{"compound": "SnSi3", "space_group": "R3m", "system": "(11-20) surface, 8.1 Å film, hydrogen-capped", "method": "DFT-r2SCAN", "E_vac − E_CBM [eV]": 3.43}
{"compound": "orthorhombic RuB2", "system": "neutral vacancy on the Ru sublattice, supercell of 24 atoms, under boron-rich conditions", "method": "DFT-r2SCAN", "ΔEf [eV]": 3.34}
{"compound": "CdZn2O3", "space_group": "P2_1", "system": "substitutional Ni impurity at the Zn site (site 2 of 2), on 1 of 8 sublattice sites", "method": "r2SCAN+rVV10", "total magnetization of the cell [Bohr magnetons]": 2.042, "largest local spin magnetic moment μ_spin [Bohr magnetons]": 1.606}
{"compound": "Na2RuO3", "space_group": "C2/m", "method": "DFT-PBEsol", "calculated energy band gap [eV]": 0.00}
{"compound": "wurtzite GaN", "space_group": "P63mc", "system": "neutral Ga vacancy, 36-atom cell, N-rich", "method": "rSCAN", "remark": "doubtful: it includes the strain energy of another functional's geometry", "ΔEf [eV]": 6.60}
{"compound": "MnO", "space_group": "R-3m", "system": "neutral vacancy on the O sublattice, supercell of 28 atoms, under manganese-rich conditions", "method": "AM05", "ΔEf [eV]": 1.61}
{"compound": "PdNiSi2", "space_group": "P21/m", "system": "(010) surface, 6.8 Å film", "method": "DFT-PBE", "remark": "doubtful", "N(E) within ~0.2 eV of EF [states/eV per atom]": 0.435}
{"compound": "Ge5Si", "space_group": "Imm2", "system": "(010) surface, 12.1 Å film, hydrogen-capped", "method": "PW91", "E_vac − E_CBM [eV]": 3.57}
{"compound": "ZnSn2O5", "space_group": "Cmcm", "method": "DFT-PBEsol", "cell volume per atom [A^3/atom]": 13.2}
{"compound": "Pb2ZrTiO6(010) surface", "space_group": "Amm2", "system": "16.0 Å thin film", "method": "DFT (LDA)", "E_vac − E_CBM [eV]": 3.44}
{"compound": "IrAuIn4", "space_group": "R-3m", "system": "(11-20) surface, 6.9 Å film", "method": "DFT-PBE", "N(E) within ~0.2 eV of EF [states/eV per atom]": 0.564}
{"compound": "rock-salt NbC(001) surface", "space_group": "Fm-3m", "system": "6.7 Å thin film", "method": "DFT-PBE", "N(E) within ~0.2 eV of EF [states/eV per atom]": 0.411}
{"compound": "Cd2AsPTe6", "space_group": "Cm", "method": "PET-OMat-S (machine-learned potential)", "remark": "doubtful: it includes the strain energy of another functional's geometry", "formation enthalpy [eV per atom]": -0.04}
{"compound": "BaPbSn2S4", "space_group": "C2/m", "method": "DFT-PBEsol", "formation enthalpy [eV per atom]": -0.88}
{"compound": "In2SeS(100) surface", "space_group": "Pmn2_1", "system": "4.1 Å thin film", "method": "PBE0@PBE", "E_vac − E_CBM [eV]": 3.96}
{"compound": "K4ZnAsP", "space_group": "R3m", "method": "DFT-PBE", "Hill shear modulus [GPa]": 7.92, "E_VRH [GPa]": 20.38, "maximum zone-centre vibrational frequency of the computational cell [cm-1]": 377.4, "enthalpy of mixing ΔH_mix from the R-3m end members K4ZnP2 and K4ZnAs2 [meV/atom]": 0.952}
{"compound": "fergusonite YNbO4", "method": "DFT-PBEsol", "minimum interatomic distance [Å]": 1.854}
{"compound": "InCu3O2(0001) surface", "space_group": "R-3m", "system": "13.0 Å thin film", "method": "WC", "E_vac − E_CBM [eV]": 3.95}
{"compound": "HfTiSiGe", "space_group": "P1", "system": "neutral vacancy on the Ge sublattice (next to 3 Hf, 2 Si and 4 Ti), 32 atoms/cell", "method": "DFT-PBEsol", "average nearest-neighbor outward relaxation at the defect site [Å]": -0.047, "maximum host-atom displacement [Å]": 0.226}
{"compound": "FeCo2Ni", "space_group": "P4/mmm", "system": "(110) surface, 3.5 Å film", "method": "vdW-DF-cx", "net magnetization [Bohr magnetons per atom]": 1.81}
{"compound": "GaAl2P3(010) surface", "space_group": "Imm2", "system": "5.8 Å thin film", "method": "DFT-r2SCAN", "calculated minimum direct band gap [eV]": 0.975}
{"compound": "PdAuSn8", "space_group": "C222", "method": "DFT (LDA)", "remark": "doubtful: it includes the strain energy of another functional's geometry", "formation enthalpy [eV per atom]": -0.20}
{"compound": "Bi2Te3", "system": "atomically thin sheet", "method": "LAK", "E_vac − E_CBM [eV]": 4.21}
{"compound": "Sb2Se3", "space_group": "Pnma", "system": "neutral O interstitial, 40-atom cell", "method": "PBE+D3(BJ)", "maximum host-atom displacement [Å]": 0.686}